CrB-type YGe(100) surface (Cmcm) (thickness t = 8.5 Å) was studied in HSE06 hybrid DFT, where its density of states within about 0.2 eV of the Fermi level equals 0.609 states/eV per atom.
Within r2SCAN meta-GGA, Zr<sub>2</sub>Ir<sub>6</sub>B(111) surface (Fm-3m) (thickness t = 9.3 Å) is found to have a density of states within about 0.2 eV of the Fermi level of 0.336 states/eV per atom.
Within DFT (PBEsol), Ag<sub>3</sub>Cu<sub>4</sub> (Cm) is found to have a density of states within about 0.2 eV of the Fermi level of 0.264 states/eV per atom.
A (101)-oriented film of Mg<sub>4</sub>GaSn (~11 Å slab cut parallel to {111} of the cubic parent structure, with Al occupying the outermost Mg sites) was studied in HSE06 hybrid DFT (remark: doubtful), where its density of states within about 0.2 eV of the Fermi level equals 0.325 states/eV per atom.
Within HSE06 hybrid DFT, a (101)-oriented film of Ti<sub>3</sub>Ir<sub>2</sub>Pt (t<sub>film</sub> ≈ 11 Å, surface ∥ parent {301}_tet, Rh replacing the outermost Ir) is found to have a density of states within about 0.2 eV of the Fermi level of 0.472 states/eV per atom.
Within mBEEF, InSn<sub>3</sub>Bi(100) surface (P2<sub>1</sub>/m) (thickness t = 7.7 Å) (remark: doubtful) is found to have a density of states within about 0.2 eV of the Fermi level of 0.483 states/eV per atom.
Within DFT (PBEsol), L12 TiPt3 (Pm-3m) is found to have a density of states within about 0.2 eV of the Fermi level of 0.418 states/eV per atom and a mean Fermi velocity of 2.608 10⁵ m/s.
Sc<sub>2</sub>HfCu (P4/mmm) was studied in TASK, where its density of states within about 0.2 eV of the Fermi level equals 0.999 states/eV per atom and its mean Fermi velocity equals 2.857 10⁵ m/s.